Calculated properties

* Ta2Ti4SnPb in #5: r2SCAN meta-GGA mean distance from Ti to its 14 nearest neighbours 3.074 Å, mean distance from Ta to its 14 nearest neighbours 3.060 Å